Calculated properties

[optB86b-vdW] La2FeGaC in P4/mmm: net spin moment = 0.10 μB/atom
[LDA] Ir2Co7Ni in P3m1, pressure: 5 GPa: electronic density of states near the Fermi level (within about 0.2 eV) = 1.164 states/eV per atom, spin polarisation of the electronic states near the Fermi level = -8.57 %, maximum local spin moment = 1.594 Bohr magnetons
[rSCAN] MgBe3Se4 in P-43m, -1.5% biaxial strain in the (001) plane: V/N = 19.0 A^3/atom
[vdW-DF2] Nb3MoAl4 in Amm2: calculated energy gap = 0.00 eV
[MGGAC] Au2Al2S3Te in C2: reciprocal of the direction-averaged inverse hole effective mass = 0.653 m_0
[r2SCAN] Pt5Ag3 in Amm2, +1% equibiaxial strain in (001): maximum first-shell Ag–neighbour separation r_max = 2.944 angstrom, strain along the (001) plane normal = -0.987 %
[rVV10] C3H5N3O8 in Cmc2_1, pressure: 8 GPa (remark: without LO-TO splitting): highest optical phonon frequency at Γ = 3190 1/cm
[rSCAN] Hf2Al in I4/mmm: electronic density of states near the Fermi level (within about 0.2 eV) = 0.365 states/eV per atom, avg. Fermi velocity vF = 6.089 10⁵ m/s
[PBEsol+DMFT] Ti2CSb in P63/mmc: highest long-lived on-site d-electron moment in the paramagnetic (PM) phase = 0.107 Bohr magnetons, largest instantaneous d-shell moment m_inst = 1.582 Bohr magnetons, QP mass enhancement = 1.116
[rSCAN] SrO in Pm-3m, pressure: 10 GPa (remark: doubtful): reciprocal of the direction-averaged inverse hole effective mass = 0.811 m_0
[PBEsol] TiVN2 in R-3m, uniaxial strain ε = -1.2% along [11-20]: electronic density of states near the Fermi level (within about 0.2 eV) = 0.524 states/eV per atom, avg. Fermi velocity vF = 4.915 10⁵ m/s, strain energy per atom = 1.961 meV atom⁻¹, uniaxial stress σ (positive in tension) = -5.708 GPa
[SevenNet-0 (machine-learned potential)] Ir3RuS8 in R-3 (remark: without LO-TO splitting): highest optical phonon frequency at Γ = 303 1/cm